Compound & Symmetry & System & Functional & Result \\
\hline
Ca$_{3}$PbSe$_{4}$ & Pmmm, orthorhombic & - & HSE06 & formation energy -1.80 eV/atom \\
C1b MnCoSb & - & (100) surface plane & r²SCAN & surface energy 1.60 J/m2 \\
Sr$_{2}$SBr$_{2}$ & P$\bar{3}$m1, trigonal & lanthanum on the strontium site & the study of a defect in HSE06 (with r2SCAN+rVV10's lattice and size correction) & defect's acceptor level by HSE06, above the valence-band top 4.46 eV; defect's deepest level by HSE06, from the nearer band edge 0.64 eV; dopant donor level below the conduction-band bottom, by HSE06 0.64 eV \\
bixbyite In$_{2}$O$_{3}$ & - & interstitial hydrogen atom & derived from the study of a defect (r2SCAN, against HSE06's band edges), and from the study of self-trapping (r2SCAN, with the carrier's self-interaction removed) & cost of replacing a hole by a proton -1.46 eV \\
Zr$_{3}$Ir$_{5}$Be$_{2}$ & P4/mbm, tetragonal & - & r²SCAN & volume 15.0 Å³/atom \\
InZr$_{3}$N$_{2}$ & P6$_{3}$/mmc, hexagonal & (20$\bar{2}$3) surface plane & PBEsol & surface energy 1.79 J/m2 \\
In7Te10 & R32 & - & r²SCAN & formation energy -0.46 eV/atom \\
YBi3S6 & P21/m & - & r2SCAN+rVV10 & net magnetic moment 0.00 μB/atom \\